ordered In0.5Ga0.5Se (Pmn2_1) by mBEEF (remark: doubtful: it includes the strain energy of another functional's geometry) => heat of formation -0.44 eV atom⁻¹
HgSnS2 (P3m1) by DFT (r2SCAN) => heat of formation -0.35 eV atom⁻¹
SnIn7Ni4 (P-43m) by MACE-MPA-0 (machine-learned potential) => heat of formation -0.15 eV atom⁻¹
ordered PbSe0.2Te0.8 (R-3m) by DFT (PBEsol) => heat of formation -0.40 eV atom⁻¹
NiIrSi2 (Pmm2) by PET-OMat-S (machine-learned potential) => heat of formation -0.50 eV atom⁻¹
Ni2Zr2Ca (I4/mmm) by r²SCAN+rVV10 => heat of formation -0.14 eV atom⁻¹
La2Sc (C2/c) by AM05 (remark: doubtful: it includes the strain energy of another functional's geometry) => heat of formation 0.07 eV atom⁻¹
GaMgSrGe2 (I-4m2) by DFT (PBEsol) => heat of formation -0.43 eV atom⁻¹
GaPd2Mg (P4/mmm) by SOGGA => heat of formation -0.70 eV atom⁻¹
AlCuOs (P4/nmm) by DFT (r2SCAN) => heat of formation -0.22 eV atom⁻¹
Ca2BaPAs (P4mm) by PET-MAD-S 1.6 (machine-learned potential) => heat of formation -1.23 eV atom⁻¹
Ir6Zn3ZrAl2 (Immm) by DFT (PBEsol) => heat of formation -0.60 eV atom⁻¹
AgPd (Fd-3m) by BEEF-vdW => heat of formation -0.07 eV atom⁻¹
NaGaSi (P63/mmc) by hybrid DFT (HSE06) => heat of formation -0.08 eV atom⁻¹
InAgZr2 (Cmmm) by hybrid DFT (HSE06) (remark: doubtful: it includes the strain energy of another functional's geometry) => heat of formation -0.19 eV atom⁻¹
Be2Cd2SeTe3 (P3m1) by DFT (PBEsol) => heat of formation -0.30 eV atom⁻¹
Sr2MgBN3 (P4/mmm) by MACE-MPA-0 (machine-learned potential) => heat of formation -0.80 eV atom⁻¹
AlGaInSc (Pmmm) by WC (remark: doubtful: it includes the strain energy of another functional's geometry) => heat of formation -0.43 eV atom⁻¹
Pt5SiP (P4/mmm) by MACE-MPA-0 (machine-learned potential) => heat of formation -0.35 eV atom⁻¹
Pt5W (R32) by DFT-LDA (remark: doubtful: it includes the strain energy of another functional's geometry) => heat of formation -0.17 eV atom⁻¹
Au3SbSeTe3 (R3m) by vdW-DF3-opt1 => heat of formation 0.06 eV atom⁻¹
BaPbTe2 (R-3m) by WC (remark: doubtful: it includes the strain energy of another functional's geometry) => heat of formation -1.03 eV atom⁻¹
AgPt4MgSb (P4/mmm) by DFT-LDA => heat of formation -0.40 eV atom⁻¹
Mg2V2O7 (magnesium pyrovanadate) (C2/m) by r²SCAN+D3(BJ) => heat of formation -2.77 eV atom⁻¹ [measured: Mg2V2O7 (phase not stated): formation enthalpy -2842.2 kJ/mol, or -2.6779 eV/atom (298 K)]